Computed values

compound	symmetry	case	theory	result
Mg1 Se2	C2/m, #12	(010) face, 8.9-Å-thick slab	DFT (PBEsol)	mean NN distance 2.500 angstrom; film thickness measured between the outermost atomic centers 7.053 angstrom; minimum interatomic distance 2.391 angstrom
C5 Hf4 Ti1	-	(100) film, slab thickness ca. 7 Å, Miller indices {310} in the underlying cubic lattice, B substitution at the outermost C positions	DFT (PBEsol)	mean NN distance 2.157 angstrom; height difference Δz between the highest and lowest atoms 6.684 angstrom; nearest-neighbor distance between a substituted site and the rest of the film 2.282 angstrom
Ag4 Au1	I4/m, #87	(110) face, 9.1-Å-thick slab	r2SCAN meta-GGA	mean NN distance 2.819 angstrom; film thickness measured between the outermost atomic centers 7.956 angstrom; minimum interatomic distance 2.780 angstrom
Cd1 Mg1 S2	Pna2₁, #33	(100) face, 7.1-Å-thick slab	HSE06 hybrid DFT	mean NN distance 2.399 angstrom; film thickness measured between the outermost atomic centers 5.184 angstrom; minimum interatomic distance 2.332 angstrom